DFT results

Compound	Space group	System	Functional	Remark	Result
Rh3Ni7	C2/m	-2% biaxial strain in the (100) plane	MACE-MPA-0 (machine-learned potential)	-	volume per atom 11.8 A^3/atom
PdCu2Sn4	C2/m	-	HSE06 hybrid DFT	-	calculated band gap E_g 0.00 eV
SnTa2TiO8	P2/m	at 7.5 GPa	DFT (PBEsol)	-	density of states N(E) averaged over approximately E_F ± 0.4 eV 0.372 states/eV per atom; spin polarization around the Fermi energy 31.23 %; largest atomic spin magnetic moment 0.560 μ_B
Pd3Ni3Ag2AuSn6	R3	+1% biaxial strain in the (10-10) plane	DFT (PBEsol)	-	volume per atom 17.9 A^3/atom
Mg2AgGaSeS3	Cm	-	DFT (PBEsol)	-	polycrystalline shear modulus in the Voigt-Reuss-Hill approximation 18.60 GPa; Young's modulus E in the Hill approximation 50.67 GPa; polycrystalline Poisson's ratio ν (Hill average) 0.362; longitudinal wave velocity of the polycrystalline aggregate 4.819 km/s; polycrystalline transverse sound velocity 2.243 km/s
Ag3HfF7	R3m	-	HSE06 hybrid DFT	doubtful	hole conductivity effective mass (directional harmonic mean) 3.996 m_0
MnAlBSnO6	R3	-	HSE06 hybrid DFT	-	net magnetization 0.50 μB/atom
ZrAlNi6	P4/mmm	on the lattice of ZrCoNi6	DFT (PBEsol)	-	elastic stiffness coefficient c33 292.9 GPa; elastic stiffness coefficient c44 131.3 GPa; polycrystalline Poisson's ratio ν (Hill average) 0.315; longitudinal wave velocity of the polycrystalline aggregate 6.280 km/s; polycrystalline transverse sound velocity 3.266 km/s; Debye temperature from elastic constants 481.3 K
o-Ni4B3	-	-	r2SCAN meta-GGA	-	calculated band gap E_g 0.00 eV
Nb5MoCu4	P4/mmm	-	SevenNet-l3i5 (machine-learned potential)	-	elastic stiffness coefficient c44 48.01 GPa; polycrystalline Poisson's ratio ν (Hill average) 0.417
MgGeO3	Pbca	-2.25% biaxial strain in the (001) plane	HSE06 hybrid DFT	-	lowest zone-center optical phonon frequency (negative if imaginary) 59.75 cm-1
chromium hexafluoride	R-3	-	r2SCAN+rVV10	-	lattice parameter along the a axis 4.691 Å; lattice constant c 12.88 Å; mass density 3.370 g cm⁻³; mean distance to the closest neighbouring atom 1.739 Å; shortest Cr–neighbor distance in the first coordination shell 1.739 Å; longest Cr–neighbour distance in the first coordination sphere 1.739 Å